Sr2Cu2O5 (Pbam), dilute Zr solute; r2SCAN meta-GGA (remark: it replaces Sr; with a chemical potential of -5.33 eV for the replaced atom); solution energy relative to the elemental solute: -9.92 eV
RuCo (Pmma, no. 51), dilute Cu impurity; r2SCAN meta-GGA (remark: it replaces Co; with a chemical potential of 0.0 eV for the replaced atom); solution energy relative to the elemental solute: 0.36 eV